DFT results

We ran CCSD(T)//ωB97X-D3(BJ) on gaseous InCl2Br (name: bromodichloroindium) (remark: not checked against measurements) and found that its vertical ionization energy is 11.20 eV, its adiabatic ionization energy is 10.70 eV, its vertical electron affinity is 1.16 eV, its adiabatic electron affinity is 2.41 eV and its anion vertical detachment energy is 3.43 eV.